Calculated properties

Mg2MnNi3 in P63/mmc, neutral Mn vacancy, 36-atom cell, from the pure elements | GGA-PBEsol | formation energy: 1.37 eV
Ag2Al in P21/m | GGA-PBEsol | density of states within about 0.2 eV of the Fermi level: 0.258 states/eV per atom
La2Ni4Sb2CN in C2/m | BEEF-vdW | formation energy: -0.48 eV/atom
pyrite-type GeN2 in Pa-3, Ni_N center, 1 in every 16 substituted | HSE | theoretical widest gap near the Fermi level: 1.807 eV | theoretical gap between filled and empty levels: 1.807 eV | net spin moment of the cell: 1 μB | largest spin moment on one atom: 0.523 μB
ytterbium nickel borocarbide in I4/mmm | GGA-PBEsol | density of states within about 0.4 eV of the Fermi level: 1.698 states/eV per atom
CrMo3Fe2 in Amm2 | MACE-MPA-0 (machine-learned potential) | shear modulus (Hill average): 94.37 GPa | Young's modulus (Hill average): 246.9 GPa | highest zone-centre vibration of the computed cell: 244.4 cm⁻¹ | Poisson's ratio (Hill average): 0.308 | longitudinal speed of sound in a polycrystal: 6.146 km/s | transverse speed of sound in a polycrystal: 3.237 km/s
Ag2GeO3 in Cmc21, (100) surface, 4.8 Å film | r²SCAN | ionization energy: 5.79 eV
ZrNb2MoN4 in P3m1, neutral N_i center, 32-atom supercell, elemental reference states | HSE (remark: doubtful: it includes the strain energy of another functional's geometry) | formation energy: 3.17 eV